{"compound": "tetragonal ZrNb4Mn5", "space_group": "#123", "method": "r2SCAN", "interband part of Im ε(ω) at a photon energy of 3 eV": 22, "interband part of Im ε(ω) at a photon energy of 5 eV": 14}
{"compound": "Zr4Rh", "space_group": "Cc", "method": "r2SCAN", "interband part of Im ε(ω) at a photon energy of 3 eV": 15, "interband part of Im ε(ω) at a photon energy of 5 eV": 9.7}
{"compound": "orthorhombic Au4In3Si", "space_group": "#25", "method": "r2SCAN", "interband part of Im ε(ω) at a photon energy of 0.5 eV": 162, "interband part of Im ε(ω) at a photon energy of 0.75 eV": 90, "interband part of Im ε(ω) at a photon energy of 1 eV": 53, "interband part of Im ε(ω) at a photon energy of 1.25 eV": 46, "interband part of Im ε(ω) at a photon energy of 1.5 eV": 36, "interband part of Im ε(ω) at a photon energy of 2 eV": 22}
{"compound": "La6SbS5", "space_group": "C2/m", "method": "r²SCAN+rVV10", "interband part of Im ε(ω) at a photon energy of 0.5 eV": 53, "interband part of Im ε(ω) at a photon energy of 0.75 eV": 15, "interband part of Im ε(ω) at a photon energy of 1 eV": 6.4, "interband part of Im ε(ω) at a photon energy of 1.25 eV": 3.3, "interband part of Im ε(ω) at a photon energy of 1.5 eV": 2.1, "interband part of Im ε(ω) at a photon energy of 2 eV": 1.7}
{"compound": "La2Cu4Sn3Ge", "space_group": "P-4m2", "method": "r2SCAN", "interband part of Im ε(ω) at a photon energy of 3 eV": 14, "interband part of Im ε(ω) at a photon energy of 5 eV": 7.9}
{"compound": "Hf5PtZn4", "space_group": "P4/mmm", "method": "r2SCAN", "interband part of Im ε(ω) at a photon energy of 3 eV": 13, "interband part of Im ε(ω) at a photon energy of 5 eV": 9.4}
{"compound": "HfZnGa6", "space_group": "P4/mmm", "method": "r2SCAN", "interband part of Im ε(ω) at a photon energy of 3 eV": 20, "interband part of Im ε(ω) at a photon energy of 5 eV": 5.7}
{"compound": "trigonal Zr8Ga4CN3", "space_group": "#164", "method": "r2SCAN", "interband part of Im ε(ω) at a photon energy of 0.5 eV": 45, "interband part of Im ε(ω) at a photon energy of 0.75 eV": 28, "interband part of Im ε(ω) at a photon energy of 1 eV": 29, "interband part of Im ε(ω) at a photon energy of 1.25 eV": 26, "interband part of Im ε(ω) at a photon energy of 1.5 eV": 22, "interband part of Im ε(ω) at a photon energy of 2 eV": 21}
{"compound": "orthorhombic CaNiAu", "space_group": "#74", "method": "r2SCAN", "interband part of Im ε(ω) at a photon energy of 0.5 eV": 73, "interband part of Im ε(ω) at a photon energy of 0.75 eV": 65, "interband part of Im ε(ω) at a photon energy of 1 eV": 48, "interband part of Im ε(ω) at a photon energy of 1.25 eV": 34, "interband part of Im ε(ω) at a photon energy of 1.5 eV": 24, "interband part of Im ε(ω) at a photon energy of 2 eV": 15}
{"compound": "monoclinic TiMo2C2", "space_group": "#15", "method": "r2SCAN", "interband part of Im ε(ω) at a photon energy of 3 eV": 18, "interband part of Im ε(ω) at a photon energy of 5 eV": 11}
{"compound": "HfTiZn2In", "space_group": "Amm2", "method": "r2SCAN", "interband part of Im ε(ω) at a photon energy of 3 eV": 12, "interband part of Im ε(ω) at a photon energy of 5 eV": 11}
{"compound": "orthorhombic Ca2Co5C4", "space_group": "#69", "method": "r2SCAN", "interband part of Im ε(ω) at a photon energy of 0.5 eV": 24, "interband part of Im ε(ω) at a photon energy of 0.75 eV": 16, "interband part of Im ε(ω) at a photon energy of 1 eV": 17, "interband part of Im ε(ω) at a photon energy of 1.25 eV": 17, "interband part of Im ε(ω) at a photon energy of 1.5 eV": 19, "interband part of Im ε(ω) at a photon energy of 2 eV": 18}
{"compound": "tetragonal SrAu3Ge", "space_group": "#107", "method": "r2SCAN", "interband part of Im ε(ω) at a photon energy of 0.5 eV": 31, "interband part of Im ε(ω) at a photon energy of 0.75 eV": 36, "interband part of Im ε(ω) at a photon energy of 1 eV": 29, "interband part of Im ε(ω) at a photon energy of 1.25 eV": 21, "interband part of Im ε(ω) at a photon energy of 1.5 eV": 20, "interband part of Im ε(ω) at a photon energy of 2 eV": 23}
{"compound": "ZrTi2Al4", "space_group": "I4/mmm", "method": "r2SCAN", "interband part of Im ε(ω) at a photon energy of 3 eV": 11, "interband part of Im ε(ω) at a photon energy of 5 eV": 12}
{"compound": "monoclinic La2Cu3Au2", "space_group": "#12", "method": "r2SCAN", "interband part of Im ε(ω) at a photon energy of 3 eV": 9.7, "interband part of Im ε(ω) at a photon energy of 5 eV": 5.2}
{"compound": "orthorhombic SrYSi3", "space_group": "#63", "method": "r2SCAN", "interband part of Im ε(ω) at a photon energy of 0.5 eV": 36, "interband part of Im ε(ω) at a photon energy of 0.75 eV": 30, "interband part of Im ε(ω) at a photon energy of 1 eV": 27, "interband part of Im ε(ω) at a photon energy of 1.25 eV": 29, "interband part of Im ε(ω) at a photon energy of 1.5 eV": 24, "interband part of Im ε(ω) at a photon energy of 2 eV": 9.4}
{"compound": "monoclinic ScSi2", "space_group": "#12", "method": "r2SCAN", "interband part of Im ε(ω) at a photon energy of 0.5 eV": 65, "interband part of Im ε(ω) at a photon energy of 0.75 eV": 50, "interband part of Im ε(ω) at a photon energy of 1 eV": 37, "interband part of Im ε(ω) at a photon energy of 1.25 eV": 31, "interband part of Im ε(ω) at a photon energy of 1.5 eV": 28, "interband part of Im ε(ω) at a photon energy of 2 eV": 21}
{"compound": "BaMgCuGe2", "space_group": "I-4m2", "method": "r2SCAN", "interband part of Im ε(ω) at a photon energy of 0.5 eV": 17, "interband part of Im ε(ω) at a photon energy of 0.75 eV": 16, "interband part of Im ε(ω) at a photon energy of 1 eV": 6.0, "interband part of Im ε(ω) at a photon energy of 1.25 eV": 12, "interband part of Im ε(ω) at a photon energy of 1.5 eV": 19, "interband part of Im ε(ω) at a photon energy of 2 eV": 13}
{"compound": "trigonal CaPt6B4", "space_group": "#164", "method": "r2SCAN", "interband part of Im ε(ω) at a photon energy of 0.5 eV": 34, "interband part of Im ε(ω) at a photon energy of 0.75 eV": 16, "interband part of Im ε(ω) at a photon energy of 1 eV": 14, "interband part of Im ε(ω) at a photon energy of 1.25 eV": 14, "interband part of Im ε(ω) at a photon energy of 1.5 eV": 18, "interband part of Im ε(ω) at a photon energy of 2 eV": 14}
{"compound": "tetragonal BaIn2Ge2", "space_group": "#139", "method": "r2SCAN", "interband part of Im ε(ω) at a photon energy of 3 eV": 18, "interband part of Im ε(ω) at a photon energy of 5 eV": 5.1}
{"compound": "cubic ZrBe13", "space_group": "#226", "method": "r2SCAN", "interband part of Im ε(ω) at a photon energy of 3 eV": 16, "interband part of Im ε(ω) at a photon energy of 5 eV": 11}
{"compound": "orthorhombic V3C", "space_group": "#59", "method": "r2SCAN", "interband part of Im ε(ω) at a photon energy of 0.5 eV": 53, "interband part of Im ε(ω) at a photon energy of 0.75 eV": 50, "interband part of Im ε(ω) at a photon energy of 1 eV": 46, "interband part of Im ε(ω) at a photon energy of 1.25 eV": 36, "interband part of Im ε(ω) at a photon energy of 1.5 eV": 33, "interband part of Im ε(ω) at a photon energy of 2 eV": 29}
{"compound": "orthorhombic Hf4GaN2", "space_group": "#63", "method": "r2SCAN", "interband part of Im ε(ω) at a photon energy of 0.5 eV": 42, "interband part of Im ε(ω) at a photon energy of 0.75 eV": 30, "interband part of Im ε(ω) at a photon energy of 1 eV": 30, "interband part of Im ε(ω) at a photon energy of 1.25 eV": 25, "interband part of Im ε(ω) at a photon energy of 1.5 eV": 23, "interband part of Im ε(ω) at a photon energy of 2 eV": 17}
{"compound": "hexagonal Mg4Rh2GaSi", "space_group": "#187", "method": "r2SCAN", "interband part of Im ε(ω) at a photon energy of 3 eV": 9.5, "interband part of Im ε(ω) at a photon energy of 5 eV": 5.8}
{"compound": "tetragonal ScTi3Rh4", "space_group": "#123", "method": "r2SCAN", "interband part of Im ε(ω) at a photon energy of 3 eV": 18, "interband part of Im ε(ω) at a photon energy of 5 eV": 12}
{"compound": "tetragonal La2AgO2", "space_group": "#139", "method": "r2SCAN", "interband part of Im ε(ω) at a photon energy of 0.5 eV": 9.1, "interband part of Im ε(ω) at a photon energy of 0.75 eV": 3.9, "interband part of Im ε(ω) at a photon energy of 1 eV": 2.4, "interband part of Im ε(ω) at a photon energy of 1.25 eV": 1.8, "interband part of Im ε(ω) at a photon energy of 1.5 eV": 1.1, "interband part of Im ε(ω) at a photon energy of 2 eV": 3.9}
{"compound": "monoclinic Cu6Se2S", "space_group": "#12", "method": "r2SCAN", "interband part of Im ε(ω) at a photon energy of 0.5 eV": 0.61, "interband part of Im ε(ω) at a photon energy of 0.75 eV": 3.3, "interband part of Im ε(ω) at a photon energy of 1 eV": 6.4, "interband part of Im ε(ω) at a photon energy of 1.25 eV": 6.7, "interband part of Im ε(ω) at a photon energy of 1.5 eV": 7.6, "interband part of Im ε(ω) at a photon energy of 2 eV": 11}
{"compound": "orthorhombic BaPtGa4", "space_group": "#63", "method": "r2SCAN", "interband part of Im ε(ω) at a photon energy of 3 eV": 8.9, "interband part of Im ε(ω) at a photon energy of 5 eV": 5.5}
{"compound": "trigonal CoTeS", "space_group": "#156", "method": "r²SCAN+rVV10", "interband part of Im ε(ω) at a photon energy of 0.5 eV": 23, "interband part of Im ε(ω) at a photon energy of 0.75 eV": 26, "interband part of Im ε(ω) at a photon energy of 1 eV": 29, "interband part of Im ε(ω) at a photon energy of 1.25 eV": 22, "interband part of Im ε(ω) at a photon energy of 1.5 eV": 11, "interband part of Im ε(ω) at a photon energy of 2 eV": 20}
{"compound": "Cu5InSi", "space_group": "P4/mmm", "method": "r2SCAN", "interband part of Im ε(ω) at a photon energy of 0.5 eV": 48, "interband part of Im ε(ω) at a photon energy of 0.75 eV": 26, "interband part of Im ε(ω) at a photon energy of 1 eV": 12, "interband part of Im ε(ω) at a photon energy of 1.25 eV": 9.8, "interband part of Im ε(ω) at a photon energy of 1.5 eV": 7.9, "interband part of Im ε(ω) at a photon energy of 2 eV": 7.2}
{"compound": "SrIr", "space_group": "Cmcm", "method": "r2SCAN", "interband part of Im ε(ω) at a photon energy of 0.5 eV": 17, "interband part of Im ε(ω) at a photon energy of 0.75 eV": 12, "interband part of Im ε(ω) at a photon energy of 1 eV": 9.5, "interband part of Im ε(ω) at a photon energy of 1.25 eV": 8.6, "interband part of Im ε(ω) at a photon energy of 1.5 eV": 9.9, "interband part of Im ε(ω) at a photon energy of 2 eV": 11}
{"compound": "hexagonal HfTiGe", "space_group": "#189", "method": "r2SCAN", "interband part of Im ε(ω) at a photon energy of 0.5 eV": 51, "interband part of Im ε(ω) at a photon energy of 0.75 eV": 30, "interband part of Im ε(ω) at a photon energy of 1 eV": 26, "interband part of Im ε(ω) at a photon energy of 1.25 eV": 32, "interband part of Im ε(ω) at a photon energy of 1.5 eV": 37, "interband part of Im ε(ω) at a photon energy of 2 eV": 20}